Calculations on the fcc Rh(111) / 7 atomic planes of Ta-terminated rock-salt TaN(111) / fcc Rh(111) junction (listed from the bottom up, matched at 4:3:4 surface cells, strained by up to 0.1%, each crystal's close-packed rows turned from the last one's by 30° then 30°, the two leads aligned) with r²SCAN (remark: an idealized interface) yield an interlayer distance from the underlying Rh to the TaN of 2.16 Å, a d_min(Rh-N) between the bottom Rh and the TaN of 3.53 Å and a d_min(Rh-Ta) between the bottom Rh and the TaN of 2.41 Å.
Calculations on the interface between fcc Rh(111) and FeB-type TiSi(010) (sequence from the lowest layer up, 15:3 near-coincidence of surface cells, strains within 1.9%, 8° rotation between one crystal's close-packed rows and the next's) with r²SCAN (remark: an idealized interface; a lower structure may exist) yield an interlayer spacing between the lower Rh and the upper TiSi of 1.97 Å, a shortest cross-interface Rh-Si distance, bottom Rh to top TiSi of 2.30 Å and a shortest cross-interface Rh-Ti distance, bottom Rh to top TiSi of 2.34 Å.
With r²SCAN, we obtain for the hcp Ru(0001) / 4 atomic planes of hcp Re(0001) / hcp Ru(0001) junction (bottom layer first, strain at most 1.3%, close-packed rows parallel) (remark: an idealized interface) a vertical distance between the facing atomic planes of Re and the Ru below it of 2.13 Å and a shortest Ru–Re bond length between the bottom Ru and the Re film of 2.65 Å.
With r²SCAN, we obtain for the bcc W(110) / L12 Al3Sc(111) junction (bottom → top, 12:3 surface cells, ε_max = 2.6%, close-packed rows ∥) (remark: an idealized interface) an interlayer spacing between the lower W and the upper Al3Sc of 2.28 Å, a shortest cross-interface W-Al distance, bottom W to top Al3Sc of 2.66 Å and a shortest cross-interface W-Sc distance, bottom W to top Al3Sc of 2.83 Å.
With r²SCAN, we obtain for the C11b MoSi2(110) / 4 atomic planes of bcc Ta(110) / C11b MoSi2(110) junction (listed from the bottom up, matched at 3:7:3 surface cells, strained by up to 2.1%, each crystal's close-packed rows turned from the last one's by 6° then 6°) (remark: an idealized interface) an interlayer spacing (between the lower MoSi2 and the Ta) of 2.33 Å, a minimum Si-Ta distance between the bottom MoSi2 layer and the Ta layer of 2.63 Å and a minimum Mo-Ta distance between the bottom MoSi2 layer and the Ta layer of 2.73 Å.
With r²SCAN, we obtain for the molybdenum/tungsten/molybdenum junction (all body-centered cubic, (110) interfaces, 4 atomic layers of tungsten) (bottom layer first, strain at most 0.4%, close-packed rows parallel) (remark: an idealized interface) a vertical distance between the facing atomic planes of W and the Mo below it of 2.24 Å and a shortest Mo–W bond length between the bottom Mo and the W film of 2.74 Å.
Calculations on the MnP-type NiSi(010) / C11b MoSi2(110) junction (sequence from the lowest layer up, 5:8 near-coincidence of surface cells, strains within 2.4%, 2° rotation between one crystal's close-packed rows and the next's) with r²SCAN (remark: an idealized interface; a lower structure may exist) yield an interlayer spacing (between the lower NiSi and the upper MoSi2) of 2.13 Å, a shortest Si-Si distance (between the lower NiSi and the upper MoSi2) of 2.51 Å, a d_min(Si–Mo) between the lower NiSi and the upper MoSi2 of 2.42 Å, a d_min(Ni–Si) between the lower NiSi and the upper MoSi2 of 2.20 Å and a d_min(Ni–Mo) between the lower NiSi and the upper MoSi2 of 2.67 Å.
With r²SCAN, we obtain for the C11b WSi2(110) / 4 atomic planes of rock-salt TiN(001) / C11b WSi2(110) junction (bottom/middle/top, surface cell ratio 6:12:6, ε_max = 2.3%, in-plane rotation of close-packed rows between adjacent crystals 3° (lower interface), 3° (upper interface)) (remark: an idealized interface) an interlayer separation d (TiN/upper WSi2) of 2.55 Å, a nearest-neighbour N–Si spacing (minimum) between the TiN and the overlying WSi2 of 1.98 Å, a nearest-neighbour N–W spacing (minimum) between the TiN and the overlying WSi2 of 2.31 Å, a nearest-neighbour Ti–Si spacing (minimum) between the TiN and the overlying WSi2 of 2.58 Å and a nearest-neighbour Ti–W spacing (minimum) between the TiN and the overlying WSi2 of 2.68 Å.